## Te2MoO9 (Cmmm)
r2SCAN meta-GGA results
remark: doubtful: it includes the strain energy of another functional's geometry
heat of formation: -1.30 eV/atom

## chalcopyrite ZnGeP2
mBJ results
electron band mass: 0.40 m0

## WO3 (Pm-3m)
PET-OMAD-S (machine-learned potential) results
remark: without LO-TO splitting
highest optical phonon frequency at Γ: 582 cm⁻¹

## Mg4GeSiO8 (F-43m)
DFT (PBEsol) results
calculated density: 3.968 g/cc
average nearest-neighbor distance: 1.818 Å
lattice parameter along the a axis: 8.171 Å
avg. NN distance at the Ge site (4 neighbors): 1.779 Å

## Si2SbAsTe5 (P3m1), P3m1 order with 30% unlike pairs
MACE-MPA-0 (machine-learned potential) results
remark: doubtful: it includes the strain energy of another functional's geometry
heat of formation: 0.03 eV/atom

## ordered Ga0.125Al0.875As (C2/m)
DFT (PBEsol) results
density of states N(E) averaged over approximately E_F ± 0.4 eV: 0.251 states/eV per atom

## PbPdS2 (Imma)
PET-MAD-S 1.6 (machine-learned potential) results
heat of formation: -0.51 eV/atom

## In4TeSe2S (P3m1)
DFT (PBEsol) results
remark: doubtful: the gap is so narrow that the bands may be crossed or inverted
calculated band gap E_g: 0.08 eV